compound; case; method; remark; mean bond length of Gd [Å]
charge-compensated Gd-doped tetragonal Hf0.5Zr0.5O2 (P42/nmc) with Gd on 12.5% of cation sites and vacancies on 3.12% of O sites; clamped to the polar phase's (111) plane at 0% biaxial strain, in its own lowest orientation, one quasi-random Hf14Zr14Gd4O62 cell; r2SCAN+rVV10; "the tetragonal cell is distorted, and is tetragonal only on average; nearer to cubic than to tetragonal"; 2.354